Simulation summary

compound	space group	system	functional	remark	result
ZrTi2Se6	C2/m	-	rVV10	without LO-TO splitting	highest optical phonon frequency at Γ 268 cm⁻¹
Ba₄PtPd₂	I4̄2d	neutral antisite Pd on the Pt sublattice (Pd_Pt), 28-atom cell	r2SCAN	-	DOS near EF (about ±0.4 eV) 0.547 states/eV per atom